* Ti2ZrMoTe8, neutral vacant Ti site (Va_Ti) in a sheet, 24-atom cell: DFT-r2SCAN (remark: not the ground state; doubtful) M_tot per cell 2.258 Bohr magnetons